At the HSE06 hybrid DFT level, interstitial Pt in zinc-blende GaAs (F-43m) (charge +1, spin 1/2, about C1 symmetry, nucleus: As with 1 Pt at 2.36 Å and 3 Ga at 2.44 to 2.75 Å, with the most spin) (remark: the isotropic part lacks core polarization; in a test radical the isotropic part was over 25% off the all-electron value) shows a ⁷⁵As hyperfine principal component A1 (ordered by increasing magnitude) of -87.9 MHz, a ⁷⁵As A-tensor principal value (second largest in magnitude) of -93.2 MHz and a ⁷⁵As A-tensor principal value A3 (ordered by increasing magnitude) of 345 MHz.